Simulation summary

In2O3 in the amorphous phase, O atom (bonded to 4 In; 3.47 Å from the defect) at an O vacancy (charge 0; the missing O was bonded to 4 In; nearest metals In at 1.6 Å, In at 1.8 Å, In at 2.4 Å, In at 2.5 Å and In at 3.7 Å) by r2SCAN meta-GGA (remark: not checked against measurements; a learned potential made the glass; with the core hole its sign may differ) => ΔEB(O 1s, initial state) with respect to the pristine-film O average 0.01 eV, initial-state O 1s core-level binding energy shift relative to the same atom in the defect-free structure -0.10 eV
clean CoSi2(111) surface with Si–Co–Si trilayer termination, N atom (bonded to 2 C and Ta; N-C 1.45 to 1.46 Å, N-Ta 1.98 Å) of intact adsorbed Ta(NMe2)5, at a coverage of 0.91/nm² by RPBE ΔSCF on r2SCAN+rVV10 geometries (remark: its lab check passed, but had no case like this; at best metastable, as a reacted form is lower; the hole is probably overscreened in this small cell; a charge-transfer final state, so the main line may lie higher) => binding energy of the N 1s photoemission line (zero at the Fermi level, calibrated using one measured line) 399.22 eV
bcc W(110) / C11b MoSi2(110) junction, stacking from bottom to top, 10:4 coincidence cell, strain ≤ 0.6%, close-packed rows rotated by 4° from one crystal to the next by RPBE (remark: the same calculation in r2SCAN missed its lab check; an idealized interface) => Wad (MoSi2 on W) 3.95 J/m^2
β-gallia, substitutional Nb impurity at the Ga site (NbGa), 4i site, CN = 6 (O), mean d = 2.00 Å by HSE06 hybrid DFT => Nb–O nearest-neighbour bond length for charge +2 1.89 Å, displacement of Nb from the lattice site in charge state +2 0.09 Å, Nb–O nearest-neighbour bond length for charge +1 1.97 Å, displacement of Nb from the lattice site in charge state +1 0.03 Å
gas-phase reaction Ti(NMe2)4 → Ti(NMe2)3 + NMe2 by a collision-limit estimate on CCSD(T)//PBE0-D3(BJ) (remark: not checked against measurements) => log10 of an upper bound on the high-pressure rate constant in s⁻¹ at 200 °C -18.9, log10 of an upper bound on the high-pressure rate constant in s⁻¹ at 300 °C -12.1, log10 of an upper bound on the high-pressure rate constant in s⁻¹ at 400 °C -7.4
α-gallium(III) nitride, substitutional Si impurity at the N site (SiN), overall spin moment 1 μB when the defect charge is 0, 0 μB when it is -1 by HSE06 hybrid DFT (remark: such energies were too low in their lab check) => vertical emission energy for radiative capture of an electron by the defect in charge state 0 0.91 eV, Franck-Condon photoionization energy for electron release from charge -1 1.96 eV, vertical emission energy for radiative hole capture at charge state -1 1.25 eV, vertical excitation energy from the VBM to the defect level, initial charge state 0 2.31 eV
isolated system of one neutral nitrogen atom and one neutral copper atom, lowest electronic state found, relative to the separated-atom limit by scalar-relativistic Hartree-Fock (remark: not checked against measurements) => pair potential V(r) at r = 1.5 Å 2.493 eV
a free-standing (110) film of 8 cation layers cut from monoclinic (P21/c) Hf0.5Zr0.5O2, Hf and Zr in alternate planes, at +1.5% biaxial strain, bare by one-shot HSE06 on r2SCAN+rVV10 orbitals and geometries (remark: not checked against measurements; the k-mesh can miss a band edge) => electron affinity from the bulk band edge for the surface with the higher vacuum level 1.37 eV, Eea relative to the bulk conduction-band edge (face with the lower vacuum energy) 1.34 eV
gaseous Ta(OEt), name: ethoxotantalum by r2SCAN-D4//ωB97X-D3(BJ) (remark: the singlet is spin-contaminated, so the true gap is probably about twice this) => singlet energy relative to the triplet (without ZPE) 0.06 eV
monoclinic (P21/c) ZrO2 with Si on 6.25% of the cation sites and Sn on 6.25% of the cation sites, stress-free, one quasi-random Zr28Si2Sn2O64 cell by DFT (PBEsol) (remark: a more distorted form of the stress-free monoclinic phase is lower) => one third of the trace of the static dielectric tensor at fixed strain 19.7, smallest principal component of the clamped static dielectric tensor 16.6, intermediate principal component of the static permittivity tensor (clamped) 19.8, largest principal static relative permittivity ε^S 22.6
pristine W(110), dicarbonyl(methylcyclopentadienyl)(nitrosyl)molybdenum adsorbed on a full inhibitor layer of butanethiol (bound by BuSH → C4H9* + S* + ½ H2; 2.7 per nm²), less one molecule per cell,, cell footprint 1.48 nm² by rev-vdW-DF2//r2SCAN+rVV10 (remark: not checked against measurements) => molecular adsorption energy, E(surface + molecule) − E(surface) − E(molecule) -0.88 eV
gas-phase reaction ZnCl2(C2H4) → ZnCl2 + C2H4 by PBE0-D3(BJ) (remark: a ligand is only loosely held) => smallest Zn-C interatomic distance to the leaving ligand in the reactant 2.581 Å, maximum Zn–C bond distance to the dissociating ligand in the undissociated reactant 2.585 Å, sum of Wiberg-Mayer bond orders to the leaving ligand 0.13, Σq_Bader over the atoms of the leaving ligand, reactant state 0.11 e, vertical bond dissociation energy, electronic energy only 52 kJ mol⁻¹
methylated amorphous SiO2 with 2.8 × 10¹⁴ Si-CH3/cm² and 1.4 × 10¹⁴ OH/cm² (SiOCH model), (2,4-dimethylpentadienyl)(ethylcyclopentadienyl)ruthenium adsorbed on a full inhibitor layer of (dimethylamino)trimethylsilane (bound by SiMe3(NMe2) + H* → SiC3H9* + C2H7N; 0.7 per nm²), cell footprint 1.45 nm² by ωB97M-V//r2SCAN+rVV10 (remark: not checked against measurements; one patch of a glass that a learned potential made; the slab may have a lower form) => molecular adsorption energy, E(surface + molecule) − E(surface) − E(molecule) -0.80 eV
the gas-phase dissociative electron attachment e⁻ + InH2(iPr) → InH(iPr)⁻ + H by B2GP-PLYP-D3(BJ)//ωB97X-D3(BJ) (remark: not checked against measurements) => Eth (thermochemical, 0 K) 1.55 eV
Y/Ta co-substituted Pca2₁ HfO2 (Y on 12.5% of cation sites, Ta on 12.5% of cation sites), stress-free, one SQS (Hf24Y4Ta4O64), homogeneous switching, polar layers become spacers and spacers become polar by DFT (PBEsol) (remark: not checked against measurements) => energy of the polarization-reversed state with respect to the starting state, for a fixed dopant arrangement -6.1 meV per formula unit, spontaneous polarization Ps (half the switched charge along c) 53.1 μC/cm²
amorphous SiO2 on amorphous InGaZnO4 (model 2), O atom (bonded to 1 Si at 1.62 Å and 2 In at 2.25 to 2.32 Å; 4.1 Å from the defect's centre; 0.5 Å into the amorphous InGaZnO4 from the interface) at an O vacancy with added H (charge +1; 2.8 Å into the amorphous SiO2 from the interface) in a stack by HSE06 ΔSCF (remark: atoms' shifts narrowly missed their lab check; one small model of the interface; atoms move off their sites) => EB(O 1s, with defect) − EB(O 1s, same atom without defect) 0.22 eV
amorphous Al2O3 on bixbyite In2O3(001), mean line of the regular Al atoms inside the amorphous Al2O3 in a stack by r2SCAN ΔSCF on HSE06 geometries (remark: one small model of the interface) => core-level Al 2p binding energy (from the valence band maximum of bixbyite In2O3, calibrated to one measured line) 72.52 eV
elementary step RhCl(PF3)2* → RhCl(PF3)* + PF3* on Si-terminated RhSi(011) in the MnP structure (b < a < c setting) by r2SCAN+rVV10//rev-vdW-DF2 (remark: this method puts whole depositions too far uphill) => surface reaction energy ΔE, each adsorbate in its own cell 0.24 eV
a-InGaZnO (In:Ga:Zn = 5:1:6), In atom (bonded to 5 O; 3.25 Å from the defect) at an O vacancy holding one H (charge +1; as H on metal; the missing O was bonded to 2 In and 2 Zn; nearest metals Zn at 1.9 Å, In at 2.0 Å, In at 2.2 Å, Zn at 2.4 Å and Zn at 3.0 Å) by r2SCAN meta-GGA (remark: not checked against measurements; a learned potential made the glass; without the cell's charged background, about 0.2 eV higher per unit of positive charge; with the core hole its sign may differ) => ΔEB(In 1s, initial state) with respect to the pristine-film In average 0.53 eV, initial-state In 1s core-level binding energy shift relative to the same atom in the defect-free structure 0.01 eV
aqueous reaction Si(OH)2(OSiH3)(CH=CH2) + H3PO4 → Si(OH)2(CH=CH2)(OP(O)(OH)2) + SiH3(OH), un-ionized molecules at 1 M in pure water, without explicit solvation by r2SCAN-D4/SMD//B3LYP-D4 (remark: checked against only a few measurements) => G(products) − G(reactants) at 25 °C 9.9 kJ mol⁻¹
3-atom Ir nucleus on a substrate-free MoS2 monolayer with one S vacancy for every 16 top S sites, unreacted with the surface by r2SCAN+rVV10 (remark: this method missed its lab check) => energy of the heaped or upright form less the flat-lying form 1.28 eV
perovskite CaTiO3 with 3 Ca replaced by Y and 3 Ti by Al in a supercell of 8 formula units, one special quasirandom structure, stress-free, space group P1, pseudo-cubic axes ordered a ≤ b ≤ c by DFT-LDA (remark: the same calculation in r2SCAN+rVV10 missed its lab check; the perovskite cell's tilts and polarity may come from its cation order; the cell is polar, so this may be a frozen ferroelectric's response) => a-axis soft-mode frequency 125 cm-1, soft-mode frequency (E ∥ b) 125 cm-1, soft-mode frequency along the c axis 288 cm-1, relative weight of the soft mode in the phonon part of the permittivity (E ∥ a) 0.13, soft-mode dielectric strength normalised to the sum over all polar phonons (E ∥ b) 0.07, fractional soft-mode contribution to ε_ion along c 0.07
bare Ru(0001) surface, Cl atom (bonded to W, and to Ru of the surface; one of 2 alike) of intact adsorbed WCl5, at a coverage of 0.99/nm² by r2SCAN+rVV10 (remark: at best metastable, as a reacted form is lower) => internuclear distance of the chlorine-tungsten bond 2.38 Å, adsorbate–surface Cl–Ru bond length 2.40 Å, vertical distance above the highest heavy atom of the adsorbate-free surface 2.5 Å
Zr2PdSb3 (P-4m2), r2SCAN structure by PBEsol + Boltzmann transport with a constant relaxation time (remark: the same calculation in r2SCAN missed its lab check on Hall coefficients for a constant mean free path; a component's sign depends on the scattering that is assumed; so anisotropic that a polycrystal's value can lie far from the mean) => ordinary Hall coefficient R0 at 295 K in a weak field parallel to a (negative for electron-like carriers) 7.29 ×10⁻¹⁰ m³/C, low-field ordinary Hall coefficient RH at 295 K for B ∥ c -0.845 ×10⁻¹⁰ m³/C, direction-averaged ordinary low-field Hall coefficient RH at 295 K (negative for electrons) 4.58 ×10⁻¹⁰ m³/C
reaction Rh(CH2CHCH2)(CO)2(g) + 5/2 HCHO(g) → Rh(s) + CH3CHCH2(g) + 9/2 CO(g) + 2 H2(g) by ωB97M-V with measured sublimation enthalpies (remark: this method missed its lab check) => 298 K reaction enthalpy -0.41 eV
amorphous In-Ga-Zn oxide (In:Ga:Zn = 3:1:1), H atom (neighbours In at 1.79 Å (which has 5 O), Zn at 1.85 Å (4 O); nearest O at 2.42 and 2.48 Å) at interstitial H (charge -1; as H on metal; nearest metals In at 1.8 Å, Zn at 1.9 Å, Ga at 2.7 Å, In at 2.9 Å and In at 3.3 Å) by HSE06 on r2SCAN geometries (remark: such values missed their lab check, which had only other elements; a learned potential made the glass; usually not the lowest form at this charge) => C_Q(²H) 0.043 MHz, EFG asymmetry parameter η 0.72
β-silicon nitride (P6_3/m, no. 176), B-vacancy pair (BSi–VN), charge -1, spin 1/2, on the N site with 3 Si at a mean 1.73 Å, about Cs symmetry, nucleus: N with 3 Si at 1.71 to 1.78 Å, 1.78 Å from the atom with the most spin by r2SCAN on HSE06 geometries (remark: this charge is never the stable one; in a test radical the isotropic part was over 25% off the all-electron value) => ¹⁴N isotropic hyperfine coupling constant 16.5 MHz, dipolar hyperfine coupling T of ¹⁴N (A∥ = A_iso + 2T) 0.96 MHz
AlN(0001), with NH2 on three in four of the top Al atoms and NH3 on the rest, trimethoxy(propyl)silane adsorbed, 1.00 nm² cell by transition-state theory on ωB97M-V//r2SCAN+rVV10 (remark: not checked against measurements; the polar slab has an unscreened field) => molecular desorption activation energy from the local Arrhenius slope at 250 °C 0.81 eV, log10 of the molecular desorption rate constant in s⁻¹ at 150 °C 8.6, log10 of the molecular desorption rate constant in s⁻¹ at 250 °C 10.4, log10 of the molecular desorption rate constant in s⁻¹ at 350 °C 11.7, log10 of the molecular desorption rate constant in s⁻¹ at 450 °C 12.5
molybdenum (Im-3m, no. 229), unsupported (100) film with a thickness of 0.47 nm, made, 3 ML thick by r2SCAN meta-GGA (remark: this method missed its lab check on elements' work functions; magnetic here, unlike the bulk, perhaps spuriously) => work function 3.86 eV
C2H4NO2⁻ binding to [Bi(H2O)8]³⁺ in water to give [Bi(C2H5NO2)(OH)(H2O)3]²⁺ with release of 4 H2O, ligand, in any protonation state: glycinate by PBE0-D3(BJ)/SMD//B3LYP-D4 with no outer waters (remark: the same calculation in ωB97M-V/SMD missed its lab check; the method's mean absolute error on like measurements is 8.8 log units) => log₁₀ K_bind (25 °C) 19.8
wurtzite AlN with 25% B on the cation sublattice, unstressed, disorder represented by a single Al36B12N48 quasirandom cell by DFT (PBEsol) => static dielectric constant perpendicular to c at fixed strain 9.09, clamped static relative permittivity along the c axis 12.54
gas-phase reaction TiCp2Me2 + H2 → TiCpHMe2 + CpH by PBE0-D3(BJ) => magnitude of the imaginary vibrational frequency at the first-order saddle point 749 cm-1, R(H-H) at the transition state, bond breaking 1.087 Å, interatomic distance between titanium and carbon in the transition state, for the bond that breaks 2.517 Å, dTS(C-H), forming bond 1.355 Å, dTS(Ti-H), forming bond 1.769 Å